First-principles data

compound	symmetry	case	functional	remark	result
O₂_ads → 2 O_ads on Ru(0001) (preadsorbed acac, 2.5 nm⁻²)	-	1.59 nm² cell, acac: acetylacetonate	rev-vdW-DF2	this method missed its lab check on clean surfaces' barriers; an adsorbed state may be short-lived; the barrier may be far too high, as the top wasn't joined to the reactant; no saddle, as the path falls straight to the products	energy of the proposed path's top above the adsorbed reactant 0.39 eV
methylated amorphous SiO2 (a model of SiOCH), with 2.8 Si-CH3 and 1.4 OH per nm²	-	butylphosphonic acid adsorbed, 1.45 nm² cell	r2SCAN+rVV10	not checked against measurements; one patch of a glass that a learned potential made; the slab may have a lower form	molecular adsorption energy (negative if bound) -1.29 eV
a free-standing (-111) film of 6 cation layers cut from monoclinic (P21/c) HfO2	-	bare, doped with 1 N for O and 1 F for O per 44 Å² cell, dopants in the middle layers	r2SCAN+rVV10	not checked against measurements	solution energy (taking up HF and NH3 and giving off H2O) 1.804 eV per N; magnitude of the change on doping in the vacuum-level step 0.13 eV
gas-phase dissociation AsCl2(SMe) → AsCl(SMe) + Cl	-	-	r2SCAN-D4//ωB97X-D3(BJ)	not checked against measurements	bond dissociation energy at 0 K 3.18 eV
gaseous YCl(NEtMe)	-	name: chloro(ethylmethylamido)yttrium	ωB97M-V//ωB97X-D3(BJ)	not checked against measurements	adiabatic electron affinity 1.02 eV
S substituting for Ru at the metastable form of the coincidence interface of RuAl(110) with O-terminated α-quartz SiO2(0001)	-	one impurity atom per 1.26 nm², near-coincidence match of 10:6 surface cells, in-plane rotation 0°, misfit accommodated by straining SiO₂ 1.1% and -1%	PBEsol	not checked against measurements; an idealized interface, with no sites tried inside the SiO2; the partner has distorted; the clean interface may be only metastable; a lower, rearranged form isn't counted; the interface was relaxed in a higher electronic state	segregation energy from a substitutional site in bulk RuAl (negative if bound) (most stable site) -4.08 eV
monoclinic InGaZnO₄	P2/m	interstitial Ga (Gaᵢ), Ga and Zn ordered in rows, charge +2, spin 1/2, about Cs symmetry, nucleus: Ga with 4 O at 1.86 to 1.93 Å and 1 In at 2.47 Å, part of the defect, 2.47 Å from the atom with the most spin	HSE06	this charge is never the stable one; the isotropic part lacks core polarization	principal ⁶⁹Ga hyperfine value (smallest in size) 976 MHz; principal ⁶⁹Ga hyperfine value (middle in size) 976 MHz; principal ⁶⁹Ga hyperfine value (largest in size) 1101 MHz
SiH adsorbed on Ni-terminated δ-Ni₂Si(100) (axes b < a < c)	-	1.05 nm² surface supercell	rev-vdW-DF2	the surface itself rearranges	work function (13.4 per nm²) 4.35 eV; mean Bader charge per adsorbate (13.4 per nm²) 0.24 e; work function (15.3 per nm²) 4.04 eV; mean Bader charge per adsorbate (15.3 per nm²) 0.19 e
180° domain wall lying on (10-10) in R3c LiNbO₃	-	X wall, -2% biaxial strain perpendicular to the polar axis	r2SCAN+rVV10	-	wall width 2ξ of a tanh profile 1.9 Å
the gas-phase abstraction TaH3Cp2 + H → TaH2Cp2 + H2	-	-	ωB97X-D3(BJ)	-	reaction entropy at 298 K and 1 bar 23.7 J/(mol K); zero-point contribution to the reaction enthalpy 0.5 kJ/mol
atomistic model 2 of the all-amorphous HfO₂-on-SiO₂ stack	-	O atom (bonded to 1 Si at 1.61 Å and 1 Hf at 1.95 Å with an angle of 145°; 0.7 Å into the amorphous HfO2 from the interface) in a stack	HSE06	one small model of the interface	intrinsic-atomic-orbital (IAO) charge of O (ground state) -0.83 e
aqueous conversion of [In(OH)(H2O)5]²⁺ (octahedral, singlet) to [In(OH)(H2O)4]²⁺ (trigonal bipyramidal, singlet)	-	atom balance closed with H2O(liq)	ωB97M-V/SMD//B3LYP-D4 with no outer waters	not checked against measurements	standard Gibbs energy change at 25 °C 26.5 kJ/mol
gas-phase reaction PH3 + H2O → PH2(OH) + H2	-	-	transition-state theory on ωB97M-V//PBE0-D3(BJ)	not checked against measurements; the barrier from the reactants' complex may be much higher	log10 of the rate per molecule in s⁻¹ under 100 Pa of the co-reactant (200 °C) -27.0; log10 of the rate per molecule in s⁻¹ under 100 Pa of the co-reactant (300 °C) -21.7; log10 of the rate per molecule in s⁻¹ under 100 Pa of the co-reactant (400 °C) -17.9
amorphous indium gallium zinc oxide with an atomic ratio of In:Ga:Zn = 2:1:2	-	Zn atom (neighbours O at 1.92, 1.94, 1.99 and 2.10 Å; nearest metal In at 3.04 Å; 2.48 Å from the defect) at interstitial H (charge +1; as a hydroxyl; nearest metals Zn at 2.5 Å, Zn at 2.6 Å, In at 2.8 Å, Zn at 2.9 Å and Zn at 3.0 Å)	r2SCAN ΔSCF	not checked against measurements; a learned potential made the glass; without the cell's charged background, about 0.2 eV higher per unit of positive charge	core-level Zn 2p binding-energy shift (relative to its element's mean in the defect-free film) 0.22 eV
cubic Si	Fd-3m	Cu interstitial at the perfect 60° dislocation, Burgers vector 1/2⟨110⟩, line along ⟨110⟩, glide plane (111), core structure: glide set, with a 5/7 ring and its core atoms paired along the line, one defect per 15.4 Å of line	HSE06 on r2SCAN geometries	not checked against measurements	most stable charge state (at the core, Fermi level at mid-gap) 1 e; most stable charge state (in the bulk, Fermi level at mid-gap) 1 e; transition level above the bulk valence band (+1/0, in the bulk) 1.05 eV
AlN	-	Li on the Al site (Li_Al), most stable configuration of each charge state	HSE06	not checked against measurements	transition level above valence band (-1/-2) 1.80 eV; pressure coefficient of the transition level's height above the valence band (-1/-2) 2 meV/GPa; pressure coefficient of the transition level's depth below the conduction band (-1/-2) 41 meV/GPa
tetragonal (P42/nmc) HfO2 with V on 3.12% of the cation sites and N on 1.56% of the anion sites	-	stress-free, one quasi-random Hf31VO63N cell	r2SCAN+rVV10	this method missed its lab check; the tetragonal cell is distorted, and is tetragonal only on average	mean static permittivity (at fixed strain) 29.2; lowest principal static permittivity (at fixed strain) 18.0; middle principal static permittivity (at fixed strain) 32.8; highest principal static permittivity (at fixed strain) 36.7
gas-phase reaction W(C6H6)(CO)3 → W(C6H6)(CO)2 + CO	-	-	PBE0-D3(BJ)	this method missed its lab check; a ground state's spin is unsure	bond dissociation enthalpy at 298 K 267.8 kJ/mol; reaction entropy at 298 K and 1 bar 158 J/(mol K)
bcc Mo(110) / Lu-terminated CrB-type LuSi(010) junction	-	stacking from bottom to top, 9:4 coincidence cell, strain ≤ 1.5%, close-packed rows rotated by 19° from one crystal to the next	r2SCAN	this method missed its lab check; an idealized interface	work of adhesion (between the lower Mo and the upper LuSi) 2.54 J/m²
Pt(111) with 0.9 Br/nm² on the terrace	-	etch step *PtBr + *Br → PtBr2(g) (the Pt is an adatom, and takes Br from the terrace), surface unit cell of 1.07 nm²	RPBE//r2SCAN+rVV10	not checked against measurements; its electronic state is in doubt; the open-shell product is less sure	reaction energy (to the separated products) 1.68 eV; desorption energy of the gaseous product 1.97 eV
gaseous Ru(CO)(NH3)	-	name: ammine(carbonyl)ruthenium	binary-encounter-Bethe (BEB) theory on Hartree-Fock orbitals with an ωB97M-V threshold	not checked against measurements; Hartree-Fock's electronic state may differ from DFT's	total electron-impact ionization cross section at 8 eV 0.251 Å²; total electron-impact ionization cross section at 10 eV 1.13 Å²; total electron-impact ionization cross section at 12 eV 2.19 Å²; total electron-impact ionization cross section at 15 eV 3.59 Å²; total electron-impact ionization cross section at 20 eV 5.93 Å²; total electron-impact ionization cross section at 30 eV 9.39 Å²
cubic HfN	Fm-3m	random distribution of hafnium vacancies, Hf-site fraction 24%, overall site fraction 12.0/100	LDA on PBEsol geometries	-	density of states at the Fermi level 0.077 states/(eV atom)
adlayer of Cp on Si-terminated tetragonal WSi2(112)	-	1.66 nm² surface supercell	RPBE//rev-vdW-DF2	not checked against measurements	mean formation energy per adsorbate (4.2 per nm², against CH4(g) and H2(g)) 6.69 eV; mean formation energy per adsorbate (4.8 per nm², against CH4(g) and H2(g)) 6.90 eV
amorphous In-Ga mixed oxide with a molar In-to-Ga ratio of 3:1	-	O atom (of a hydroxyl; neighbours Ga at 1.90 Å (which has 3 O), In at 2.09 Å (6 O); H at 0.972 Å; 0.97 Å from the defect) at interstitial H (charge -1; as a hydroxyl; nearest metals Ga at 2.5 Å, In at 2.6 Å, In at 2.9 Å, Ga at 3.0 Å and In at 3.1 Å)	LAK on r2SCAN geometries	such values missed their lab check; a learned potential made the glass; metals trap two of the electrons, and in HSE06 such forms are almost never as stable as charge +1; the sign means little, as η is near 1	quadrupole coupling C_Q of ¹⁷O -6.70 MHz; field-gradient asymmetry η 0.97